DFT results

| formula | space group | case | functional | density of states within about 0.2 eV of the Fermi level [states/eV per atom] | energy relative to the unstrained cell [meV/atom] | uniaxial stress, positive in tension [GPa] |
|---|---|---|---|---|---|---|
| Pt₂Se₃Te | P3m1, trigonal | +2% strain applied along the [11̄00] axis | HSE06+D3(BJ) | 0.215 | 3.779 | 3.091 |